Computed values

In experiments on KIO4 (I41/a), the refractive index is 1.6205 (tetragonal, at 589 nm). Calculations on scheelite-type KIO₄ with r2SCAN0 (remark: of the electrons alone, at long wavelengths) yield a refractive index of 1.58 and a birefringence Δn of 0.0218. Calculations on LiGdF4 (I41/a) (on the r2SCAN+rVV10 structure) with hybrid DFT (HSE06) (remark: on the structure from r²SCAN+rVV10, of the electrons alone, at long wavelengths) yield a refractive index of 1.50 and a birefringence Δn of 0.0347. Experiment gives CdS (P63mc) a refractive index of 2.34 (low-intensity index) and a size of the birefringence of 0.017 (single crystal, at 1400 nm). Calculations on hexagonal CdS (geometry optimized at the r²SCAN+rVV10 level) with hybrid DFT (HSE06) (remark: on the structure from r²SCAN+rVV10, of the electrons alone, at long wavelengths) yield a refractive index of 2.26 and a birefringence Δn of 0.0143. When BPO4 (I-4) is measured, the refractive index is 1.597 (high-cristobalite type, at 589 nm, mean index) and the size of the birefringence is 0.0052 (at 1014 nm). Calculations on cristobalite-like BPO₄ (r²SCAN-relaxed geometry) with r2SCAN with independent particles and r2SCAN's gap, at 589 nm yield a refractive index of 1.63 and a birefringence Δn of 0.0137. In the lab, ScF3 (Pm-3m) shows a refractive index of 1.401 (at 589 nm, only one index listed). With RPBE, we obtain for ScF3 (Pm-3m) (remark: of the electrons alone, at long wavelengths) a refractive index of 1.49 and a birefringence Δn of 0.000. When KClO4 (Pnma) is measured, the refractive index is 1.4717. With revPBE, we obtain for KClO₄ (No. 62) (remark: of the electrons alone, at long wavelengths) a refractive index of 1.42 and a birefringence Δn of 0.00512. Calculations on ZrTe₃O₈ (No. 206) with r2SCAN+D3 (remark: of the electrons alone, at long wavelengths) yield a refractive index of 2.11 and a birefringence Δn of 0.000. As measured, CaSnSiO5 (C2/c) has a refractive index of 1.784 (malayaite, at 589 nm, single value given for biaxial mineral). Calculations on CaSnSiO5 (C2/c) (on the r2SCAN+rVV10 structure) with DFT (r2SCAN) (remark: of the electrons alone, at long wavelengths) yield a refractive index of 1.79 and a birefringence Δn of 0.0478.